Computed values

We ran ωB97X-D3(BJ) on the reactant complex of the gas-phase ligand exchange Sn(N(CH3)2)4 + Zn(C2H5)2 → Sn(N(CH3)2)3(C2H5) + Zn(N(CH3)2)(C2H5) (singlet state) and found that its Zn–N distance (bond formed in the reaction) is 2.35 angstrom and its Zn-N Mayer bond order (bond formed by the reaction) is 0.16.
When the transition state of the gas-phase ligand exchange SiH(N(CH3)2)3 + Zn(C2H5)2 → SiH(CH2CH3)(N(CH3)2)2 + Zn(N(CH3)2)(C2H5) (singlet path) is calculated with ωB97X-D3(BJ), the forming Zn–N bond length is 2.15 angstrom and the BO_Mayer(Zn–N) of the forming bond is 0.33.